Calculated properties

We ran r2SCAN meta-GGA on cubic Pd-In compound Pd$_{3}$In (space group Pm$\bar{3}$m) and found that its field gradient Vzz (In) is 0.00 ×10²¹ V/m².